{"compound": "hydrogen-passivated Si(100)-2×1 surface with a single H on every dimer atom", "system": "surface Si atom (bonded to 3 Si, and to Ir of the adsorbate; 0.2 Å above the adsorbate-free surface's top heavy atom) beside the adsorbed product of the step Si-H* + Ir(acac)3 → Si-Ir(acac)2* + Hacac, adsorbed at an areal density of 0.85/nm²", "method": "r2SCAN+rVV10", "remark": "the product may have lower forms", "smallest bond length d(Si–Si) [Å]": 2.40, "longest Si-Si bond distance [Å]": 2.44, "Si(surface)-Ir(adsorbate) bond distance [Å]": 2.31}